Calculated properties

* InNb6Te3Se5 [P-6]: r2SCAN shear modulus G 47 GPa, elastic modulus 119 GPa
* perovskite MnVO3 [Pnma]: r²SCAN+U shear modulus G 97 GPa, elastic modulus 250 GPa
* inverse spinel MgIn2S4 [Imma]: r2SCAN shear modulus G 29 GPa, elastic modulus 78 GPa
* Y3Mg2NbN6 [C2/m]: r2SCAN shear modulus G 121 GPa, elastic modulus 295 GPa
* Cu7O3(AsO4)F5 [Fdd2]: r2SCAN shear modulus G 41 GPa, elastic modulus 111 GPa
* CdNiO2 [R-3m]: r²SCAN+U shear modulus G 71 GPa, elastic modulus 188 GPa
* Pa2SiC2 [I4/mmm]: PBEsol shear modulus G 96 GPa, elastic modulus 244 GPa
* CoPd5Pb4Se4 [P2/m]: r2SCAN shear modulus G 25 GPa, elastic modulus 65 GPa
* Sc3Pt3Si2 [Cmcm]: r2SCAN shear modulus G 39 GPa, elastic modulus 106 GPa
* cubic BaCl2 [Fm-3m]: r²SCAN+rVV10 shear modulus G 13 GPa, elastic modulus 36 GPa
* NiGaCrO4 [Imma]: r²SCAN+U shear modulus G 89 GPa, elastic modulus 235 GPa
* ordered Sr0.5Ca0.5NiO2 [I4/mmm], no spin: r2SCAN shear modulus G 83.4 GPa, elastic modulus 209 GPa
* GaPO4 [Cmcm]: r2SCAN shear modulus G 65 GPa, elastic modulus 152 GPa
* YRh6H12 [R-3]: r2SCAN shear modulus G 32 GPa, elastic modulus 89 GPa
* V6NiGe [Pm-3]: r2SCAN shear modulus G 97 GPa, elastic modulus 251 GPa
* Y2BiSe [P63/mmc]: r2SCAN shear modulus G 42 GPa, elastic modulus 105 GPa